orthorhombic SrRu₂Ga₅ [Immm, No. 71]; HSE12s; density of states within about 0.2 eV of the Fermi level 0.427 states/eV per atom
Tl3PoF [Pm-3m]; mBJ+SOC; theoretical band gap 0.0 eV
V3Ru4Zn [R-3m]; HSE06; formation energy -0.5 eV per atom
tetragonal hafnium germanate (HfGeO₄) [I-4m2, No. 119], constrained to the TiGeO₄ lattice; PBEsol; elastic constant C33 318.0 GPa; elastic constant C44 8.08 GPa; Poisson's ratio (Hill average) 0.439
cubic TiCoBi [F-43m, No. 216]; LDA; formation energy -0.4 eV per atom
orthorhombic Ge₁₃C [Imm2, No. 44]; PET-OMAD-S (machine-learned potential); shear modulus (Hill average) 41.52 GPa; Young's modulus (Hill average) 104.2 GPa; Poisson's ratio (Hill average) 0.255; Vickers hardness (empirical estimate) 6.270 GPa; longitudinal speed of sound in a polycrystal 4.827 km/s; transverse speed of sound in a polycrystal 2.767 km/s
rhombohedral Bi₂Sb₂Se₃ [R-3m, No. 166]; rev-vdW-DF2; volume 30 Å³ per atom
epsilon-tantalum mononitride [P-62m, No. 189], sheared by +3.6% between the [1-100] and [11-20] axes; r2SCAN; density of states within about 0.2 eV of the Fermi level 0.089 states/eV per atom; energy relative to the unstrained cell 7.841 meV/atom; shear stress 6.099 GPa
cubic HfCo₂Ga [Pm-3m, No. 221]; PBEsol; energy relative to the Fm-3m order 105.6 meV/atom
Cd2SnGeP2Bi2 [C2]; r2SCAN; mean distance from the Bi site to its 4 nearest neighbours 2.846 Å
rhombohedral GST124 (GeSb₂Te₄) [R-3m, No. 166], ε_biax = +1.5% in the (0001) plane; PBEsol (remark: doubtful); energy relative to the unstrained cell 2.607 meV/atom
rhombohedral TiWS₃Se [R3m, No. 160]; HSE06+D3(BJ); theoretical band gap 0.0 eV
orthorhombic MgBe₃S₃Se [Pmm2, No. 25], constrained to the CdBe₃S₃Se lattice; mBEEF; theoretical band gap 3.7 eV
trigonal Co₃Pt₂ [P-3m1, No. 164], ε_biax = -1.5% in the (0001) plane; AM05; density of states within about 0.2 eV of the Fermi level 0.935 states/eV per atom; spin polarisation near the Fermi level -37.78 %; largest spin moment on one atom 1.811 μB
ScAl3N4 [P-43m]; M06-HF; onset of strong absorption (10 per μm) 10.53 eV; reflectance at 589 nm 8.457 %; refractive index at 589 nm 1.820; extinction coefficient at 589 nm 0.000; refractive index at 193 nm 1.958; extinction coefficient at 193 nm 0.000
rhombohedral Mg₂AuCu₃ [R-3m, No. 166]; LDA (VWN); density of states within about 0.2 eV of the Fermi level 0.430 states/eV per atom
orthorhombic LaZn₄ [Cmcm, No. 63], sheared by +3.6% between the [001] and [100] axes; r2SCAN; mean distance to the nearest neighbour 2.649 Å; shortest distance from Zn to its first shell of neighbours 2.480 Å; longest distance from Zn to its first shell of neighbours 3.018 Å
Mg3Cd2S5 [R3m]; r2SCAN+rVV10; formation energy -1.3 eV per atom
hexagonal NbMo₃S₂Se₆ [P-6m2, No. 187]; MS0; density of states within about 0.4 eV of the Fermi level 0.188 states/eV per atom
hexagonal CrGa₂ [P6/mmm, No. 191]; PBEsol+SOC; density of states within about 0.2 eV of the Fermi level 0.578 states/eV per atom; largest spin moment on one atom 2.737 μB; largest orbital moment on one atom, in size 0.009 μB
tetragonal Tl₂ZnF₄ [I4/mmm, No. 139], ε_biax = -2% in the (001) plane; HSE06; onset of strong absorption (10 per μm) 4.890 eV; reflectance at 589 nm 7.988 %; refractive index at 589 nm 1.788; extinction coefficient at 589 nm 0.000; refractive index at 193 nm 1.861; extinction coefficient at 193 nm 0.973
monoclinic SrCaAgMg [P2₁/m, No. 11]; r2SCAN; volume 32 Å³ per atom
PbSnTeSe [Pmm2], -1% uniaxial strain along [100]; HSE06; theoretical smallest direct gap 0.266 eV; energy relative to the unstrained cell 0.495 meV/atom; uniaxial stress, positive in tension -0.495 GPa
Mo2WVSe5Te3 [Pm], at 1.5 GPa; r2SCAN+D3(BJ); lattice constant a 5.839 Å; lattice constant b 3.372 Å; lattice constant c 13.15 Å; density 7.721 g/cm³; mean distance to the nearest neighbour 2.546 Å; shortest distance from V to its first shell of neighbours 2.465 Å
triclinic Be₂SnPbPAs₃ [P1, No. 1]; r2SCAN; theoretical smallest direct gap 0.474 eV
trigonal RbMnBiCl₆ [P312, No. 149], constrained to the CsMnBiCl₆ lattice; TASK; largest spin moment on one atom 4.626 μB
monoclinic PbBi₂Te₂Se₂ [P2/m, No. 10]; rev-vdW-DF2 (remark: doubtful: the gap is so narrow that the bands may be inverted); electron effective mass 0.13 electron masses
orthorhombic Re₅Ga [Cmmm, No. 65]; MACE-MPA-0 (machine-learned potential); shear modulus (Hill average) 37.94 GPa; Young's modulus (Hill average) 108.6 GPa; Poisson's ratio (Hill average) 0.431; longitudinal speed of sound in a polycrystal 4.131 km/s; transverse speed of sound in a polycrystal 1.436 km/s; elastic Debye temperature 196.8 K
triclinic C₆H₂B₂Cl₂Se₄ [P-1, No. 2], pressurized to 2 GPa; mTASK; theoretical band gap 4.1 eV
cubic RhPdIn₂ [Pm-3m, No. 221]; mBEEF (remark: doubtful: it includes the strain energy of another functional's geometry); energy relative to the Fm-3m order -13.25 meV/atom
Fe3Ni7 [C2/m]; r2SCAN+rVV10 (remark: doubtful: it includes the strain energy of another functional's geometry); formation energy -0.1 eV per atom
La3InTe6 [R3m]; HSE06+D3(BJ); theoretical smallest direct gap 1.321 eV